First-principles data

Within r2SCAN+D3(BJ), tetragonal carbon disulfide (space group P42/mnm) (external pressure of 2 GPa) is found to have a conduction-band effective mass of 0.89 mₑ.
Within WC, rhombohedral BaAl2ZrO6 (space group R32) is found to have a conduction-band effective mass of 1.01 mₑ.
Within vdW-DF2, triclinic C46H26Br6N8O12 (space group P-1) (external pressure of 3 GPa) (remark: doubtful) is found to have a conduction-band effective mass of 4.24 mₑ.
monoclinic C14H12F4I2N2 (space group P21/c) was studied in r2SCAN-L, where its conduction-band effective mass equals 3.20 mₑ.
Within LDA, tetragonal CsSrBi (space group P4/nmm) (external pressure of 3 GPa) is found to have a conduction-band effective mass of 0.16 mₑ.
La2GeCl2 (space group R-3m) was studied in r2SCAN+D3(BJ), where its conduction-band effective mass equals 0.42 mₑ.
cubic krypton (space group Fm-3m) (external pressure of 1 GPa) was studied in HSE06+D3, where its conduction-band effective mass equals 0.44 mₑ. Experimentally, Kr (solid, Fm-3m) at ambient pressure has an electron mass of 0.5 m_e (from Wannier series of methyl iodide impurity, impurity absorption spectra).
C6H5I2N (space group P212121) (+2% biaxial strain in the (010) plane, other dimensions held) was studied in PBEsol+D3, where its conduction-band effective mass equals 1.83 mₑ.
tetragonal NaAgZn2F6 (space group P4/mmm) was studied in PBEsol, where its conduction-band effective mass equals 0.49 mₑ.
rhombohedral Pb2CdSnSe4 (space group R-3m) was studied in HSE06, where its conduction-band effective mass equals 0.15 mₑ.
triclinic C18H4Br4N4S4 (space group P-1) (external pressure of 2 GPa) was studied in HSEsol (remark: doubtful), where its conduction-band effective mass equals 0.99 mₑ.
Within LDA, triclinic nitrogen dioxide (space group P-1) (external pressure of 1.5 GPa) is found to have a conduction-band effective mass of 2.06 mₑ.
tetragonal Rb2MoOCl5 (space group I4mm) was studied in LDA (remark: doubtful: the gap is so narrow that the bands may be inverted), where its conduction-band effective mass equals 1.63 mₑ.
Within BLYP, trigonal Sr2CdZnO2S2 (space group P3m1) is found to have a conduction-band effective mass of 0.25 mₑ.
Within rev-vdW-DF2, trigonal ytterbium(II) bromide (space group P-3m1) is found to have a conduction-band effective mass of 0.31 mₑ.
Within SCAN, tetragonal C5H12Se4 (space group I-4) (remark: doubtful) is found to have a conduction-band effective mass of 1.09 mₑ.
Within TM, orthorhombic Ta3V3N10 (space group Amm2) (remark: doubtful) is found to have a conduction-band effective mass of 0.61 mₑ.
tetragonal Nb2Co2SiGe (space group P-4m2) (-2.4% axial strain in the [001] direction) was studied in PBEsol, where its conduction-band effective mass equals 0.20 mₑ.
C10H8As3O6Ta (space group C2) was studied in PBEsol, where its conduction-band effective mass equals 1.04 mₑ.
Within PBEsol, monoclinic C12Cl8AuN5O3 (space group C2) (remark: doubtful) is found to have a conduction-band effective mass of 5.97 mₑ.
Within HSE06, cubic Cs2InBiBr6 (space group Fm-3m) (-1% equibiaxial strain in (001)) is found to have a conduction-band effective mass of 0.19 mₑ.
monoclinic C16H6F4N2O2 (space group P21/c) (external pressure of 6 GPa) was studied in optPBE-vdW (remark: doubtful), where its conduction-band effective mass equals 3.97 mₑ.
CdHgS2 (space group Pna21) (-0.75% biaxial strain in the (001) plane) was studied in HSE06, where its conduction-band effective mass equals 0.12 mₑ.
Ga2Al4P3Sb3 (space group P-4m2) was studied in HSE06, where its conduction-band effective mass equals 0.19 mₑ.